- orthorhombic TlMnZrTe3 (thallium manganese zirconium telluride) (space group No. 63): r²SCAN+rVV10 volume per atom 28.9 Å3/atom